First-principles data

## adsorbate-free Mo(110), Ru atom (bonded to 4 O) of intact adsorbed RuO4, at a coverage of 0.89/nm²
r2SCAN ΔSCF on r2SCAN+rVV10 geometries results
remark: its lab check passed, but had no case like this; partly dissociated, with a bond stretched by over 18%; its calibration, in a metal, may not carry over; at best metastable, as a reacted form is lower; less sure for a transition metal in a compound
binding energy E_b of the ruthenium 3d5/2 level with respect to the Fermi energy after calibration to one experimental line: 281.05 eV

## substrate-free HfO2 film 6 cation layers thick, cut parallel to the (001) plane of the monoclinic P21/c crystal, 2×1 cell, bare, doped with 2 Al for Hf and 1 O vacancy per 53 Å² cell, dopants in the outermost cation layer
LDA on r2SCAN+rVV10 geometries results
remark: the same calculation in r2SCAN+rVV10 missed its lab check
energy change on moving Al from the slab center to the given site (negative if downhill): -1.356 eV per Al